formula	system	theory	remark	result
HBr adsorbed on Ru(0001)-(2×2)-O with 0.25 ML O in hcp hollows	coverage 0.99 per nm², intact	RPBE	at best metastable, as a reacted form is lower in r2SCAN+rVV10	shortest Br_ads–Ru_surf bond distance 2.79 angstrom
amorphous oxide with a metal composition of In:Ga:Zn = 2:1:3	O atom (bonded to 2 In and 1 Zn; 2.36 Å from the defect) at interstitial H (charge +1; as a hydroxyl; nearest metals In at 2.3 Å, Zn at 2.5 Å, In at 2.6 Å, Zn at 3.0 Å and In at 3.1 Å)	r²SCAN	such values missed their lab check; a learned potential made the glass	C_Q(¹⁷O) 4.62 MHz; asymmetry parameter of the nuclear quadrupole interaction 0.45
hydroxylated monoclinic ZrO2(-111), with 4.5 bridging OH per nm²	tetrakis(dimethylamido)hafnium adsorbed on a full inhibitor layer of trimethoxy(propyl)silane (bound by Si(nPr)(OMe)3 + H* → SiC5H13O2* + CH4O; 2.3 per nm²), less one molecule per cell,, 1.33 nm² cell	r2SCAN+rVV10	-	minimum N(molecule)–Zr(surface) distance 2.37 angstrom; minimum Hf(molecule)–O(surface) distance 2.20 angstrom; vertical distance of the precursor's Hf above the undisturbed layer's highest heavy atom -3.0 angstrom; q_Bader of the adsorbed molecule 0.11 e
CH adsorbed on Ir(111)	-	r2SCAN+rVV10//rev-vdW-DF2	the same calculation in rev-vdW-DF2 missed its lab check	ΔEf [CH4(g)/H2(g) reference] 0.41 eV
bare Ru(0001) versus methylated amorphous SiO2 (a model of SiOCH), with 2.8 Si-CH3 and 1.4 OH per nm²	initial uptake of RuO4 after the inhibitor 1,3-dimethylimidazol-2-ylidene (100 Pa; a full layer wherever it stays), precursor at 10 Pa	transition-state theory on optB88-vdW//r2SCAN+rVV10 (no better than guessing on published processes)	r2SCAN+rVV10 missed its lab check on sticking probabilities; first steps on ideal surfaces, not a film's selectivity; one patch of a glass that a learned potential made; the limits are for a further step that takes 1 s or no time; the slab may have a lower form; this approach missed its lab check on selectivity; uptake on Ru(0001) may be too high; uptake on SiOCH may be too low	lower bound on the uptake rate on Ru(0001) relative to that on SiOCH at 150 °C, as log10 6.7; upper bound on log10 of the uptake-rate ratio, Ru(0001) to SiOCH, at 150 °C 9.1
alpha-gallium nitride	Ge_Ga-Li_Ga associate, charge -1, Cs symmetry, local vibrational mode: the 2nd highest of 8, mostly of atoms other than the defect's Li	HSE06 at r2SCAN's lattice	may lie within the host's longitudinal optical band	harmonic vibrational wavenumber 762 cm⁻¹
gaseous GeH3(NCO)⁺	doublet, cation of: (isocyanato)germane	ωB97X-D3(BJ)	-	q_Hirshfeld(Ge) 0.56 e; net charge on each H atom from Hirshfeld population analysis 0.01 e; Hirshfeld charge on the isocyanato ligand 0.40 e; Hirshfeld spin density on Ge 0.03; Hirshfeld spin density on each hydrogen atom 0.01; Hirshfeld spin population on the isocyanato ligand 0.93
gas-phase addition MoO2(acac)2 + SiH4 → MoH(O)(SiH3O)(acac)2	acac: acetylacetonate	transition-state theory with Eckart tunneling on PBE0-D3(BJ)//ωB97X-D3(BJ)	not checked against measurements; may be far slower at low pressure	log10(k∞/cm³ molecule⁻¹ s⁻¹) at 100 °C -30.7; log10(k∞/cm³ molecule⁻¹ s⁻¹) at 200 °C -27.1; log10(k∞/cm³ molecule⁻¹ s⁻¹) at 300 °C -24.8; log10(k∞/cm³ molecule⁻¹ s⁻¹) at 400 °C -23.1
Al(acac)3 on clean Cu(111)	coverage 0.67 per nm², intact	r2SCAN+rVV10	this method missed its lab check	E_slab+ads − E_slab − E_ads,free -1.13 eV
hydrogenated amorphous silicon, with 10% H (modelled as H12Si108)	one NH3 molecule, at one cell's bottleneck, centred 1.72 Å from the nearest atom of the undisturbed glass, closest contact H to H 1.70 Å, at the transition state	r2SCAN+rVV10	a learned potential made the glass; for the intact gas, which may also react with the glass; what the saddle joins is unconfirmed; a lower path may be missing; the top is approximate, as no saddle converged	net molecular charge (Bader) -0.07 e; longest intramolecular bond length 1.018 angstrom; largest shift in position of a host atom 0.77 angstrom; strain energy of the glass network 0.61 eV
methylated amorphous SiO2 (a model of SiOCH), with 2.8 Si-CH3 and 1.4 OH per nm², carrying the product of O-H* + Ru(cymene)(chd) → O-Ru(cymene)(chd·H)*	H2 adsorbed, 1.45 nm² cell	transition-state theory on optB88-vdW//r2SCAN+rVV10	not checked against measurements; one patch of a glass that a learned potential made; the slab may have a lower form	activation energy of non-dissociative desorption at 250 °C (Arrhenius) 0.02 eV; common logarithm of k_des in s⁻¹ for the molecularly adsorbed species leaving intact at 150 °C 12.6; common logarithm of k_des in s⁻¹ for the molecularly adsorbed species leaving intact at 250 °C 12.7; common logarithm of k_des in s⁻¹ for the molecularly adsorbed species leaving intact at 350 °C 12.7; common logarithm of k_des in s⁻¹ for the molecularly adsorbed species leaving intact at 450 °C 12.7
the reaction Zn(C2H5)(dmap)* → Zn(dmap)* + C2H5* on Ni(111)	dmap: 1-dimethylamino-2-propoxide	RPBE//rev-vdW-DF2	-	activation energy (Ea) relative to the adsorbed reactant state 0.55 eV; transition-state energy relative to the gas-phase reactant 0.24 eV